First-principles data

the surface reaction CH₃CH₂OH_ads → CH₃CH₂O_ads + H_ads on Ir(111) with 7.8 × 10¹⁴ cm⁻² of preadsorbed Cl (supercell area of 1.03 nm²) was studied in r²SCAN+rVV10//rev-vdW-DF2 (remark: not checked against measurements; the layer rearranges into a higher form than its reference, and a lower one may exist; the search may have missed a lower arrangement of the layer), where its reaction energy with each species adsorbed separately equals 1.11 eV.

Within scalar-relativistic r²SCAN, an isolated Lu⁰–Hg⁰ atom pair (energetically most favorable electronic state identified) is found to have an energy of the second-lowest electron configuration found relative to the lowest at r = 0.45 Å of 0.76 eV, an energy of the second-lowest electron configuration found relative to the lowest at r = 0.5 Å of 0.86 eV, an energy of the second-lowest electron configuration found relative to the lowest at r = 0.6 Å of 0.54 eV, an energy of the second-lowest electron configuration found relative to the lowest at r = 0.7 Å of 0.22 eV, an energy of the second-lowest electron configuration found relative to the lowest at r = 0.8 Å of 0.25 eV and an energy of the second-lowest electron configuration found relative to the lowest at r = 0.9 Å of 0.12 eV.

Substitutional Sr on the La site adjacent to an O monovacancy (SrLa–VO) in hexagonal lanthanum sesquioxide (P-3m1) (charge 0, spin 1/2, on the O site with 6 La at a mean 2.73 Å, about Cs symmetry, nucleus: La with 6 O at 2.30 to 2.72 Å, with the most spin) was studied in HSE06 hybrid DFT (remark: the isotropic part lacks core polarization), where its ¹³⁹La isotropic hyperfine coupling constant equals 141 MHz and its anisotropic ¹³⁹La hyperfine coupling constant b (A∥ = a + 2b) equals 23.1 MHz.

the aqueous hydrolysis of the Si-O bond of Si(NH₂)₂(OH)-OSiH₃ (SiON cluster model) assisted by NH₃ (microsolvated by 3 extra waters, 1 mol/L etchant, associative route) was studied in LC-ωPBE-D3(BJ)/SMD//B3LYP-D4 (remark: this method missed its lab check; probably overstates the barrier, as another protonated group would leave first), where its largest free energy barrier at 25 °C measured from the reactants or any preceding minimum equals 77.3 kJ mol⁻¹ and its log10 of the per-bond transition state theory rate in s⁻¹ at 25 °C in 1 M etchant equals -0.7.